Simulation summary

* YInN<sub>2</sub> (R-3m): B3LYP calculated bandgap energy 3.23 eV
* ordered GeS<sub>0.5</sub>Se<sub>1.5</sub> (C2), -1.6% uniaxial strain along [001]: PET-MAD-S 1.6 (machine-learned potential) volume per atom 26.8 Å³/atom